First-principles data

compound, space group, case, theory, remark, result
an O vacancy in amorphous Ga-Zn oxide (Ga:Zn = 1:2), -, "156-atom sample no. 7, Fermi level at the conduction band minimum, against ½O2", r2SCAN, a learned potential made the glass; not checked against measurements, min. E_f over sites (charge state +2) 2.62 eV; min. E_f over sites (charge state 0) 3.00 eV
4H-SiC, -, "interstitial Ag, total magnetic moment 1 μB for q = 0 and 0 μB for q = -1, metastable configuration at q = -1", HISS, one charge is never the lowest (negative U); such values missed their lab check, "E_rel (q = 0, from the q = -1 geometry) 0.55 eV; S (q = 0, from the q = -1 geometry) 12; ħΩ (charge 0, 0/-1 configuration coordinate) 40 meV; E_rel (q = -1, from the q = 0 geometry) 0.51 eV; S (q = -1, from the q = 0 geometry) 11; ħΩ (charge -1, 0/-1 configuration coordinate) 42 meV"
SiFI3(a) → SiFI2(a) + I(a) on the Si-terminated (111) face of CoSi2, -, -, harmonic transition-state theory on RPBE//rev-vdW-DF2, "the reactant is unbound in this method, so this means little", log10 of the forward rate constant in s⁻¹ at 200 °C 7.3; log10 of the forward rate constant in s⁻¹ at 300 °C 8.4; log10 of the forward rate constant in s⁻¹ at 400 °C 9.1
"Sc-doped wurtzite AlN with Sc on 50% of cation sites, confined to alternate (0001) planes", -, "Al24Sc24N48 supercell, cell shape and volume relaxed to zero stress", PBEsol, the same calculation in r2SCAN+rVV10 missed its lab check, in-plane optical dielectric constant (perpendicular to c) 5.95; high-frequency dielectric constant parallel to the c axis 5.95
α-quartz GeO2, -, "interstitial H, charge 0, spin 1/2, about C1 symmetry, nucleus: Ge with 3 O at 1.78 to 1.82 Å, with the most spin", DD-PBE0 on HSE06 geometries, this charge is never the stable one, net spin within the atom's Voronoi cell 0.487 electrons
gaseous SiF2Cl⁻, -, "singlet, anion of: chlorodifluorosilyl radical", ωB97X-D3(BJ), -, "ω_harm (mode 1 of 6, numbered by increasing wavenumber) 199 1/cm; ω_harm (mode 2 of 6, numbered by increasing wavenumber) 230 1/cm; ω_harm (mode 3 of 6, numbered by increasing wavenumber) 334 1/cm; ω_harm (mode 4 of 6, numbered by increasing wavenumber) 395 1/cm; ω_harm (mode 5 of 6, numbered by increasing wavenumber) 721 1/cm; ω_harm (mode 6 of 6, numbered by increasing wavenumber) 734 1/cm"
second transition state in the aqueous cleavage of the Ge-O bond of Ge(OH)3-OSiH3 (a cluster model of SiGe's oxide) by HCl, -, "3 further explicit waters, etchant at 1 mol/L, its parts already together, associative path; at this point: 2 H transfers", B3LYP-D4/C-PCM, -, interatomic distance r(Ge-O) for the bond to the departing group 1.966 Å; imag. freq. (abs. value) 572 1/cm
pristine Ru(0001), -, "surface Ru atom (bonded to H and 9 Ru; level with the adsorbate-free surface's top heavy atom) beside intact adsorbed SiHMe3, at a coverage of 0.99/nm²", r2SCAN ΔSCF on r2SCAN+rVV10 geometries, "its lab check passed, but had no case like this; at best metastable, as a reacted form is lower", "Ru 3d5/2 binding energy (referenced to the Fermi level, calibrated to one measured line) 279.68 eV; ruthenium 3d5/2 core-electron binding energy shift (ΔCEBE) from the same level in the substrate -0.31 eV; initial-state Ru 3d5/2 chemical shift referenced to the substrate signal -0.26 eV; ΔBE_final(Ru 3d5/2) vs. substrate peak -0.05 eV"
Mg/Hf co-substituted wurtzite AlN with cation-site fractions of 12.5% Mg and 12.5% Hf, -, "zero external stress, random alloy modelled by one Al36Mg6Hf6N48 SQS", r2SCAN, the same calculation in r2SCAN+rVV10 missed its lab check, in-plane optical dielectric constant (perpendicular to c) 4.60; high-frequency dielectric constant parallel to the c axis 4.88
cubic BAs, "F-43m, cubic", Fe incorporated on the B sublattice, r2SCAN with HSE06 band edges, less sure for a partly filled d or f shell; this method missed its lab check, (+1/0) thermodynamic transition level above the valence band edge 0.51 eV; (+1/0) thermodynamic transition level below the conduction band edge 1.31 eV; (0/-1) thermodynamic transition level above the valence band edge 1.10 eV; (0/-1) thermodynamic transition level below the conduction band edge 0.73 eV
"Si0.5Ge0.5(100)-(2×1), with one H on each dimer atom, after adsorbing 0.8 HCl per nm²", -, "removal of one surface atom as SiH2(g), cell area 1.23 nm²", RPBE//r2SCAN+rVV10, "not checked against measurements; a rebuilt layer, which a real surface needn't reach; an upper bound; one random arrangement of the alloy", "ΔE_rem (minimum over sites found, any ligands supplied by the surface) 3.81 eV"
oxygen vacancy in amorphous Ga–Zn–O (Ga:Zn = 5:1), -, realization no. 3 of the 174-atom cell, HSE06 (relaxed in HSE06) + transition-state theory with r2SCAN prefactors, a learned potential made the glass; not checked against measurements; corrected for the glass's own relaxation, "effective activation energy of defect diffusion, charge state +2, 100 to 400 °C 1.54 eV; log10 D_0 (cm²/s), q = +2, 100–400 °C -1.3"
gaseous MnCp2, -, name: bis(cyclopentadienyl)manganese, B2GP-PLYP-D3(BJ)//ωB97X-D3(BJ), a ground state's spin is unsure, electronic energy of the sextet relative to the doublet -0.17 eV
"HCOOH/a-SiO2 (2.1 OSiMe3 nm⁻², 2.1 OH nm⁻²)", -, "adsorbed without dissociation, 0.69/nm²", HSE06-D3//r2SCAN+rVV10, "not checked against measurements; distant slab atoms move, so it may depend on the cell's size; one small patch, and a learned potential made the glass; the surface is metastable, as it has a lower form; at best metastable, as a reacted form is lower in r2SCAN+rVV10", "electronic adsorption energy ΔE_ads, exothermic negative -0.64 eV"
"gadolinium–scandium co-doped tetragonal ZrO2 (P42/nmc), on 3.12% and 3.12% of cation sites respectively, with 1.56% of O sites vacant as compensation", -, "zero external stress, random alloy modelled by one Zr30GdScO63 SQS", HSE06, not checked against measurements, ⟨ε_∞⟩ 4.68
pristine (100) surface of TiN, -, "reaction RuCp2 → C10H9Ru* + H* (by C-H scission, with the H going to the surface's N; RuCp2 = bis(cyclopentadienyl)ruthenium) at a full inhibitor layer of butanal (bound by butanal → C4H7O* + ½ H2; 5.6 per nm²), supercell area of 1.78 nm²", rev-vdW-DF2//r2SCAN+rVV10, "not checked against measurements; a spectator ligand has slipped on or left its metal; an unconfirmed saddle; the inhibitors move aside, over an unknown barrier", "E_TS relative to the separated reactants 3.13 eV; inhibitor-induced shift in transition-state energy (inhibited minus uninhibited surface, each at its best site) 2.71 eV"
hydrogen interstitial in a-InGaZnO4, -, realization no. 8 of the 168-atom cell, r2SCAN, a learned potential made the glass; not checked against measurements, "average site energy over all O sites, referenced to the lowest-energy configuration found, q = +1 0.87 eV; standard deviation of the energy over all O sites, charge +1 0.38 eV"
the gas-phase dissociation GeMe3I → GeMe3 + I, -, -, ωB97M-V//ωB97X-D3(BJ), not checked against measurements, bond dissociation energy at 0 K 3.12 eV
monoclinic HfO2, P21/c, "interstitial H next to interstitial N, net spin 0 μB at charge 0 and 1 μB at charge -1", HSE06, "one charge is never the lowest (negative U); the host also self-traps holes; from an extrapolated curve; such barriers missed their lab check, and real ones can be far lower", Marcus barrier for hole capture in charge state -1 0.03 eV
fluorine-terminated m-HfO2(-111) with a F surface density of 18.3 nm⁻², -, "reaction Hf* + 4 F* + 4 HBr(g) → Hf vacancy + HfBr4(g) + 4 HF(g) at a top Hf atom (originally bonded to already come out onto the surface, 6.3 Å from its site, and has 6 F), restructured surface, 1.31 nm² supercell", r2SCAN+rVV10, "this method missed its lab check on which materials etch; the surface has many rebuilt forms, and lower ones may exist; the surface is metastable, as it has a lower form", net reaction energy per atom removed 3.61 eV
CNH* → CN* + H* on the Si-terminated (10-11) surface of hexagonal MoSi2, -, -, optB88-vdW//rev-vdW-DF2, not checked against measurements; the surface itself rearranges, ΔE_r (each adsorbed species calculated separately) -0.11 eV
reaction 1/4 TiSi2(s) + SiH3Cl(g) → 3/2 Si(s) + 1/4 TiCl4(g) + 3/2 H2(g), -, -, optB88-vdW//rev-vdW-DF2, "this method missed its lab check, putting depositions too far uphill", "reaction energy without zero-point or thermal corrections -0.35 eV; free energy change of the reaction at 200 °C, 1 bar of each gas -0.69 eV; free energy change of the reaction at 300 °C, 1 bar of each gas -0.76 eV; free energy change of the reaction at 400 °C, 1 bar of each gas -0.82 eV"
reaction Zr(O)H(g) + e⁻ → ZrH⁻(g) + O(g), -, -, r2SCAN-D4//ωB97X-D3(BJ), not checked against measurements, 0 K thermochemical limit for the reaction 7.27 eV
non-crystalline In–Ga–Zn oxide with [In]:[Ga]:[Zn] = 5:1:3, -, "O atom (bonded to 4 In; 2.87 Å from the defect) at an O vacancy holding two H (charge +2; as one H on metal and a hydroxyl; the missing O was bonded to 3 In and 1 Ga; nearest metals Ga at 1.8 Å, In at 2.3 Å, In at 2.3 Å, In at 2.3 Å and In at 3.5 Å)", HSE06 on r2SCAN geometries, such values missed their lab check; a learned potential made the glass, ¹⁷O QCC (C_Q) 2.38 MHz